Simulation summary

Q: What does rev-vdW-DF2 give for the reaction NiCp2(g) + 10 HCOOH(g) → Ni(s) + 20 CO(g) + 15 H2(g) (remark: this method missed its lab check, putting depositions too far uphill)?
A: The ΔE_elec of reaction is 22.44 eV, the Gibbs free energy of reaction at 200 °C and 1 bar partial pressure of each gas is 2.60 eV, the Gibbs free energy of reaction at 300 °C and 1 bar partial pressure of each gas is -0.71 eV and the Gibbs free energy of reaction at 400 °C and 1 bar partial pressure of each gas is -4.04 eV.

Q: What does r²SCAN+rVV10//rev-vdW-DF2 give for the reaction TiI4(g) + 4 SiH3Cl(g) → TiSi2(s) + 2 SiCl2(g) + 6 H2(g) + 2 I2(g) (remark: this method missed its lab check, putting depositions too far uphill)?
A: The ΔE_elec of reaction is 6.26 eV, the Gibbs free energy of reaction at 200 °C and 1 bar partial pressure of each gas is 3.25 eV, the Gibbs free energy of reaction at 300 °C and 1 bar partial pressure of each gas is 2.69 eV and the Gibbs free energy of reaction at 400 °C and 1 bar partial pressure of each gas is 2.13 eV.